Computed values

Within PBEsol, CuTeF6 [Fm-3m, #225] is found to have an isotropic Poisson ratio (VRH) of 0.363, a polycrystalline longitudinal sound velocity of 5.316 km/s, an aggregate shear-wave velocity VS of 2.466 km/s and an elastic Debye temperature θD of 323.0 K.

Within PBEsol, Ti6PdCu [Pm-3, #200] is found to have an isotropic Poisson ratio (VRH) of 0.346, a polycrystalline longitudinal sound velocity of 5.755 km/s, an aggregate shear-wave velocity VS of 2.794 km/s and an elastic Debye temperature θD of 376.8 K.

Within r2SCAN, Fe6Co3Ni [Amm2, #38] is found to have an isotropic Poisson ratio (VRH) of 0.295, a polycrystalline longitudinal sound velocity of 6.166 km/s, an aggregate shear-wave velocity VS of 3.325 km/s and an elastic Debye temperature θD of 491.0 K.

HfAgCu4 [F-43m, #216] was studied in PBEsol, where its isotropic Poisson ratio (VRH) equals 0.300, its polycrystalline longitudinal sound velocity equals 4.875 km/s, its aggregate shear-wave velocity VS equals 2.604 km/s and its elastic Debye temperature θD equals 363.9 K.

Within r2SCAN, rock-salt barium monotelluride [Fm-3m, #225] is found to have an isotropic Poisson ratio (VRH) of 0.255, a polycrystalline longitudinal sound velocity of 3.312 km/s, an aggregate shear-wave velocity VS of 1.898 km/s and an elastic Debye temperature θD of 177.8 K.

Within HISS+SOC, ZrRu3B [Pm-3m, #221] is found to have an isotropic Poisson ratio (VRH) of 0.230, a polycrystalline longitudinal sound velocity of 7.262 km/s, an aggregate shear-wave velocity VS of 4.303 km/s and an elastic Debye temperature θD of 596.3 K.

Within PBEsol, V3PtN [Pm-3m, #221] is found to have an isotropic Poisson ratio (VRH) of 0.284, a polycrystalline longitudinal sound velocity of 6.684 km/s, an aggregate shear-wave velocity VS of 3.668 km/s and an elastic Debye temperature θD of 535.2 K.

CsRbSe [F-43m] was studied in HSE06, where its isotropic Poisson ratio (VRH) equals 0.322, its polycrystalline longitudinal sound velocity equals 2.489 km/s, its aggregate shear-wave velocity VS equals 1.277 km/s and its elastic Debye temperature θD equals 117.8 K.

Within PBEsol, CaGeF6 [Fm-3m, #225] is found to have an isotropic Poisson ratio (VRH) of 0.318.

Re3Ga [Fm-3m, #225] was studied in PBEsol, where its isotropic Poisson ratio (VRH) equals 0.393, its polycrystalline longitudinal sound velocity equals 4.829 km/s, its aggregate shear-wave velocity VS equals 2.025 km/s and its elastic Debye temperature θD equals 280.1 K.

ZrPdSn [F-43m, #216] was studied in PBEsol, where its isotropic Poisson ratio (VRH) equals 0.299, its polycrystalline longitudinal sound velocity equals 5.074 km/s, its aggregate shear-wave velocity VS equals 2.719 km/s and its elastic Debye temperature θD equals 328.1 K.

TaMoAu2 [Pmmm, #47] was studied in PBEsol, where its isotropic Poisson ratio (VRH) equals 0.344, its polycrystalline longitudinal sound velocity equals 4.438 km/s, its aggregate shear-wave velocity VS equals 2.162 km/s and its elastic Debye temperature θD equals 284.9 K.

Zr6CuIn [Pm-3, #200] was studied in HSE12, where its isotropic Poisson ratio (VRH) equals 0.246, its polycrystalline longitudinal sound velocity equals 4.911 km/s, its aggregate shear-wave velocity VS equals 2.850 km/s and its elastic Debye temperature θD equals 339.3 K.

RhBiS [P213] was studied in r2SCAN, where its isotropic Poisson ratio (VRH) equals 0.263, its polycrystalline longitudinal sound velocity equals 4.649 km/s, its aggregate shear-wave velocity VS equals 2.638 km/s and its elastic Debye temperature θD equals 323.2 K.

Ta3Ag [Pm-3n, #223] was studied in r2SCAN, where its isotropic Poisson ratio (VRH) equals 0.367, its polycrystalline longitudinal sound velocity equals 4.224 km/s, its aggregate shear-wave velocity VS equals 1.934 km/s and its elastic Debye temperature θD equals 248.7 K.

Pt2CuLi [Pmmm, #47] was studied in PBEsol, where its isotropic Poisson ratio (VRH) equals 0.341, its polycrystalline longitudinal sound velocity equals 4.036 km/s, its aggregate shear-wave velocity VS equals 1.984 km/s and its elastic Debye temperature θD equals 280.2 K.